With RPBE, we obtain for F solute at the Σ5(310)[001] STGB in bcc Mo (Γ = 1/0.78 atoms/nm²) (remark: only its sign in r2SCAN was checked against measurements) a Rice-Wang ΔW_sep per solute, no solute migration to a better surface site after cleavage (< 0 embrittling) of -3.51 eV. Calculations on Cl in fcc Cu at the Σ = 11 symmetric tilt boundary, GB plane (113), rotation axis [1-10] (Γ = 1/0.85 atoms/nm²) with r²SCAN (remark: only its sign was checked against measurements) yield a Rice-Wang ΔW_sep per solute, no solute migration to a better surface site after cleavage (< 0 embrittling) of -3.33 eV and a solute-induced change in work of separation, without solute migration to a more stable surface site of -0.63 J/m².